* gas-phase reaction SiF3(NCO) → SiF3 + NCO: a collision-limit estimate on ωB97M(2)//PBE0-D3(BJ) (remark: not checked against measurements) log10 of an upper bound on the high-pressure rate constant in s⁻¹ at 200 °C -40.8, log10 of an upper bound on the high-pressure rate constant in s⁻¹ at 300 °C -30.5, log10 of an upper bound on the high-pressure rate constant in s⁻¹ at 400 °C -23.2
* gas-phase reaction ZnFCl → ZnF + Cl: a collision-limit estimate on PBE0-D3(BJ) (remark: not checked against measurements) log10 of an upper bound on the high-pressure rate constant in s⁻¹ at 200 °C -29.8, log10 of an upper bound on the high-pressure rate constant in s⁻¹ at 300 °C -21.7, log10 of an upper bound on the high-pressure rate constant in s⁻¹ at 400 °C -16.1
* gas-phase reaction TaO(OiPr)3 → TaO(OiPr)2 + OiPr: a collision-limit estimate on r2SCAN-D4//PBE0-D3(BJ) (remark: not checked against measurements) log10 of an upper bound on the high-pressure rate constant in s⁻¹ at 200 °C -31.2, log10 of an upper bound on the high-pressure rate constant in s⁻¹ at 300 °C -22.0, log10 of an upper bound on the high-pressure rate constant in s⁻¹ at 400 °C -15.6
* gas-phase reaction InBr3(PMe3) → InBr3 + PMe3: a collision-limit estimate on PBE0-D3(BJ) (remark: not checked against measurements) log10 of an upper bound on the high-pressure rate constant in s⁻¹ at 200 °C 2.1, log10 of an upper bound on the high-pressure rate constant in s⁻¹ at 300 °C 4.9, log10 of an upper bound on the high-pressure rate constant in s⁻¹ at 400 °C 6.9
* gas-phase reaction SiHBr3 → SiBr3 + H: a collision-limit estimate on CCSD(T)//PBE0-D3(BJ) (remark: not checked against measurements) log10 of an upper bound on the high-pressure rate constant in s⁻¹ at 200 °C -24.2, log10 of an upper bound on the high-pressure rate constant in s⁻¹ at 300 °C -17.1, log10 of an upper bound on the high-pressure rate constant in s⁻¹ at 400 °C -12.0
* gas-phase reaction PMe2(SiMe3) → PMe2 + SiMe3: a collision-limit estimate on r2SCAN-D4//PBE0-D3(BJ) (remark: not checked against measurements) log10 of an upper bound on the high-pressure rate constant in s⁻¹ at 200 °C -11.2, log10 of an upper bound on the high-pressure rate constant in s⁻¹ at 300 °C -6.0, log10 of an upper bound on the high-pressure rate constant in s⁻¹ at 400 °C -2.3
* the gas-phase reaction BiEtCl2 → BiCl2 + Et: a collision-limit estimate on r2SCAN-D4//PBE0-D3(BJ) (remark: not checked against measurements) log10 of an upper bound on the high-pressure rate constant in s⁻¹ at 200 °C -0.2, log10 of an upper bound on the high-pressure rate constant in s⁻¹ at 300 °C 3.3, log10 of an upper bound on the high-pressure rate constant in s⁻¹ at 400 °C 5.7
* gas-phase reaction TaCl4(OSiMe3) → TaCl4 + OSiMe3: a collision-limit estimate on ωB97M-V//PBE0-D3(BJ) (remark: not checked against measurements) log10 of an upper bound on the high-pressure rate constant in s⁻¹ at 200 °C -30.9, log10 of an upper bound on the high-pressure rate constant in s⁻¹ at 300 °C -22.1, log10 of an upper bound on the high-pressure rate constant in s⁻¹ at 400 °C -15.9
* gas-phase reaction Hf(nBu)(NMe2)3 → Hf(NMe2)3 + nBu: a collision-limit estimate on CCSD(T)//PBE0-D3(BJ) (remark: not checked against measurements) log10 of an upper bound on the high-pressure rate constant in s⁻¹ at 200 °C -14.6, log10 of an upper bound on the high-pressure rate constant in s⁻¹ at 300 °C -8.5, log10 of an upper bound on the high-pressure rate constant in s⁻¹ at 400 °C -4.2
* gas-phase reaction Sn(NMe2)3 → Sn(NMe2)2 + NMe2: a collision-limit estimate on CCSD(T)//PBE0-D3(BJ) (remark: not checked against measurements; at the collision or kT/h limit) log10 of an upper bound on the high-pressure rate constant in s⁻¹ at 400 °C 13.1
* gas-phase reaction PdCl2(tmeda) → PdCl(tmeda) + Cl, tmeda: tetramethylethylenediamine: a collision-limit estimate on ωB97M-V//PBE0-D3(BJ) (remark: not checked against measurements) log10 of an upper bound on the high-pressure rate constant in s⁻¹ at 200 °C -17.3, log10 of an upper bound on the high-pressure rate constant in s⁻¹ at 300 °C -11.1, log10 of an upper bound on the high-pressure rate constant in s⁻¹ at 400 °C -6.8
* gas-phase reaction AsH2(SiH3) → AsH2 + SiH3: a collision-limit estimate on CCSD(T)//PBE0-D3(BJ) (remark: not checked against measurements) log10 of an upper bound on the high-pressure rate constant in s⁻¹ at 200 °C -12.2, log10 of an upper bound on the high-pressure rate constant in s⁻¹ at 300 °C -7.0, log10 of an upper bound on the high-pressure rate constant in s⁻¹ at 400 °C -3.4
* the gas-phase reaction Co(C2Me2)(CO)2(NO) → Co(CO)2(NO) + butyne, C2Me2: 2-butyne, butyne: 2-butyne: a collision-limit estimate on ωB97M(2)//PBE0-D3(BJ) (remark: not checked against measurements; the functionals disagree widely; far from the other functionals) log10 of an upper bound on the high-pressure rate constant in s⁻¹ at 200 °C -1.0, log10 of an upper bound on the high-pressure rate constant in s⁻¹ at 300 °C 2.4, log10 of an upper bound on the high-pressure rate constant in s⁻¹ at 400 °C 4.8
* gas-phase reaction HfCl3(OH) → HfCl2(OH) + Cl: a collision-limit estimate on PBE0-D3(BJ) (remark: not checked against measurements) log10 of an upper bound on the high-pressure rate constant in s⁻¹ at 200 °C -38.4, log10 of an upper bound on the high-pressure rate constant in s⁻¹ at 300 °C -28.8, log10 of an upper bound on the high-pressure rate constant in s⁻¹ at 400 °C -22.0
* gas-phase reaction Sn(CF3)Cl3 → SnCl3 + CF3: a collision-limit estimate on ωB97M(2)//PBE0-D3(BJ) (remark: not checked against measurements) log10 of an upper bound on the high-pressure rate constant in s⁻¹ at 200 °C -7.4, log10 of an upper bound on the high-pressure rate constant in s⁻¹ at 300 °C -2.8, log10 of an upper bound on the high-pressure rate constant in s⁻¹ at 400 °C 0.5
* the gas-phase reaction VOBr3 → VOBr2 + Br: a collision-limit estimate on PBE0-D3(BJ) (remark: not checked against measurements) log10 of an upper bound on the high-pressure rate constant in s⁻¹ at 200 °C -10.2, log10 of an upper bound on the high-pressure rate constant in s⁻¹ at 300 °C -5.4, log10 of an upper bound on the high-pressure rate constant in s⁻¹ at 400 °C -2.0